First-principles data

interstitial O atom in the vicinity of the a-HfO2/a-InGaZn4O7 interface, 0.1 Å into the amorphous InGaZn4O7 from interface 2, bonded to 2 O at charge +2, bonded to 1 Ga + 1 Hf + 1 Zn at charge -2 by TASK (remark: one site in one model; the glass itself may hold the carrier; not converged with the cell's size; the same calculation in HSE06 missed its lab check) → trap energy ET − EV for the 0/-2 transition, with respect to the a-InGaZn4O7 valence band 0.64 eV
N_O near the a-Al2O3/a-InGaZn4O7 interface, 6.4 Å into the amorphous InGaZn4O7 from interface 1 by TASK (remark: one site in one model; one charge is only metastable; the glass itself may hold the carrier; includes a wider rearrangement of the stack; the same calculation in HSE06 missed its lab check) → trap energy ET − EV for the +4/+3 transition, with respect to the a-InGaZn4O7 valence band -0.53 eV